DFT results

According to HSE06, a C vacancy near the SiO2/4H-SiC(1-100) interface (3.7 Å past interface 1 into 4H-SiC, position bonded to 4 silicon atoms) (remark: one site in one model; this method missed its lab check; includes rebonding) has an optical charge-transition level from charge -1 to -2, relative to the 4H-SiC VBM of 3.56 eV, a Franck-Condon relaxation energy in charge state -2 after the vertical transition from -1 of 0.75 eV, an optical charge-transition level from charge -2 to -1, relative to the 4H-SiC VBM of 2.21 eV, a Franck-Condon relaxation energy in charge state -1 after the vertical transition from -2 of 0.60 eV and a mass-weighted distortion ΔQ (-1/-2) of 5.3 amu^½ Å.